Formula & Space group & System & Method & Result \\
\hline
Pb2AlTaO6 & Fm-3m & - & at 0 K, the Pockels tensor & maximum clamped Pockels coefficient r^S 0.00 pm/V; max. n³r^S/ε (ε parallel to the field) 0.00 pm/V; maximum clamped electro-optic figure of merit n³r 0.0 pm/V \\
monoclinic Al2BiLaMo2O12 & Pc & - & r2SCAN+U & volumetric mass density 6.15 g/cc \\
tetragonal AlOY & P4/nmm & (101)-oriented surface & r2SCAN & γ_surf 0.73 J/m² \\
monoclinic Hf3O20Ti7 & P2/c & - & HSEsol & E_form -3.41 eV atom⁻¹ \\